Calculated properties

At the r²SCAN level, tetragonal Ca8As2S5(001) [I4/mmm] shows a γ_surf of 0.41 J/m^2.
At the HSE level, hexagonal ordered CsLiSe0.5S0.5 [P-6m2] shows a magnetization M of 0.00 μB/atom.